First-principles data

With ωB97M-V/SMD//B3LYP-D4, we obtain for the breaking of the Hf-O bond in a cluster model of HfO2, Hf(OH)3-OHf(OH)3, on reaction with HF2⁻ in the aqueous phase (no further explicit waters, etchant at 1 mol/L, a path on which the metal first binds the new group) (remark: this method missed its lab check; a lower path may exist; the metal has fewer neighbors than in many solids, so may react far more easily than its film; the metal may hold too few waters; with so few waters the barrier may be far off; ωB97M-V's barriers on metals are below measured ones; forms with a further bridge, which can be much lower, were left out) a Gibbs free energy barrier at 25 °C (largest rise from the reactants or any preceding minimum) of 58.3 kJ/mol and a log10(k_Eyring/s⁻¹) per bond at 25 °C with 1 mol/L etchant of 2.6.

Calculations on gaseous Sn3(Me)6S3 in the saturated vapor over solid Sn3(Me)6S3 (molecular crystal, space group P43212, 4 formula units per primitive cell) with rev-vdW-DF2 (remark: this method missed its lab check on differences between like compounds; melting and decomposition are ignored; this method overstates metal-organics' vapor pressures, on average over tenfold; this functional's sublimation energies depend on the pseudopotentials) yield a molar fraction at a saturation vapour pressure of 1 Torr of 1.

Calculations on an extra Sn atom in methyl-doped organosilicate glass (SiCOH) at one CH3 to three Si (charge 0, mean over cells' lowest sites) with PBEsol on r2SCAN geometries (remark: not checked against measurements; the glass is a bond-switching model) yield a heat of solution relative to bulk Sn of 2.41 eV and an E_sol vs. isolated Sn atom of -1.16 eV.

With r2SCAN, we obtain for diffusion of the Nb_Ge-Va_Ge complex in rutile GeO2 (path: the lowest for long-range travel along one line, charge -3) (remark: not checked against measurements) a migration barrier of 4.25 eV.